| Compound | System | Theory | Remark | Result |
|---|---|---|---|---|
| bare TiN(100) | reaction [C2H5S]* + Ru(EtCp)2 → EtCp* + [C2H5S]Ru(EtCp) (Ru(EtCp)2 = bis(ethylcyclopentadienyl)ruthenium) at a full inhibitor layer of ethanethiol (bound by EtSH → C2H5S* + ½ H2; 5.0 per nm²), 1.78 nm² cell | optB88-vdW//r2SCAN+rVV10 | not checked against measurements; other bonds change too | reaction energy from the separated reactants to the separated products 3.52 eV |
| amorphous HfO2 slab terminated by 6.7 F per nm² | reaction F* + Hf(NMe2)4 → NMe2* + HfF(NMe2)3 (Hf(NMe2)4 = tetrakis(dimethylamido)hafnium), 1.19 nm² slab cell, gas phase at 10 Pa | transition-state theory on ωB97M-V//r2SCAN+rVV10 | r2SCAN+rVV10 missed its lab check on sticking probabilities; crowded by its periodic images; one patch of a glass that a learned potential made; the product can fall back, so it assumes a further step that takes 1 s; the slab has a lower form | log10 of the site-normalized net reaction rate in s⁻¹ at 150 °C, with competing channels neglected -3.9; log10 of the site-normalized net reaction rate in s⁻¹ at 250 °C, with competing channels neglected -2.7; log10 of the site-normalized net reaction rate in s⁻¹ at 350 °C, with competing channels neglected 0.9; log10 of the site-normalized net reaction rate in s⁻¹ at 450 °C, with competing channels neglected 3.6 |
| a-Si3N4 with 4.3 NH2/nm² and 4.3 NH/nm² | (1,3-cyclohexadiene)(methylcyclopentadienyl)iridium adsorbed, supercell area of 1.16 nm² | transition-state theory on rev-vdW-DF2//r2SCAN+rVV10 | not checked against measurements; one patch of a glass that a learned potential made; the slab has a lower form | molecular desorption activation energy from the local Arrhenius slope at 250 °C 0.71 eV; lg(k_des/s⁻¹), molecular desorption, T = 150 °C 9.7; lg(k_des/s⁻¹), molecular desorption, T = 250 °C 11.4; lg(k_des/s⁻¹), molecular desorption, T = 350 °C 12.4 |
| pristine Cu(111) | reaction [C2H3O2]* + Ru(PhEt)(Et-chd) → [C2H3O2]Ru(PhEt)* + Et-chd (Ru(PhEt)(Et-chd) = (1-ethyl-1,4-cyclohexadiene)(ethylbenzene)ruthenium) at a full inhibitor layer of acetic acid (bound by AcOH → C2H3O2* + ½ H2; 6.7 per nm²), 1.48 nm² slab cell, gas phase at 10 Pa | transition-state theory on rev-vdW-DF2//r2SCAN+rVV10 | not checked against measurements; from a constrained structure, not a true saddle; the true top may be higher; with estimated vibrations | activation energy for reaction out of the adsorbed state from the Arrhenius equation at 250 °C 2.06 eV; base-10 logarithm of the unimolecular rate constant from the adsorbed state in s⁻¹ at 250 °C -4.0; decadic logarithm of the reaction probability per incident molecule at 250 °C -19.4 |